According to r2SCAN+U, LuNiO3 (P21/c) has a total magnetic moment per atom of 0.20 μ_B/atom.
At the r²SCAN level, Bi2IrO6 (No. 136) shows a lowest principal plasma energy of 1.05 eV, an Ep,mid/Ep,max of the three principal plasma energies of 0.87, a fraction of incident solar radiation absorbed by a flat surface of 65 %, a light transmittance τv of a layer of thickness 10 nm under daylight illumination of 71 %, a −Re(ε)/Im(ε) at a wavelength of 633 nm of 0.00 and a reflectivity R(λ = 633 nm) of 14 %.
At the HSEsol level, MgGeAs2 (No. 122) shows an E_f of -0.33 eV per atom.
According to Boltzmann equation in r2SCAN, Cu2ZnSiTe3S (No. 8) has a coherence fraction κC/(κP + κC) at room temperature from r2SCAN BTE calculations of 1.18 %, a ratio of κL in the most conductive direction to that in the least conductive at room temperature (Boltzmann transport, r²SCAN) of 1.18, a κ_lat along the lowest-conductivity axis (T = 300 K, BTE, r²SCAN) of 5.47 W/mK, a mean fractional phonon linewidth at room temperature from r²SCAN Boltzmann transport calculations of 1.73 % and a mean κ_lat at room temperature obtained by solving the phonon Boltzmann equation with r2SCAN force constants of 5.98 W/mK.